DFT results

Formula	Space group	Functional	Formation energy [eV per atom]
Na5YO4	Immm	r²SCAN	-1.98
NiAs-type PtBi	No. 194	GGA-PBEsol	-0.27
LiBiO<sub>3</sub>	No. 56	r²SCAN0	-1.27
MgP<sub>2</sub>	No. 33	HSEsol	-0.44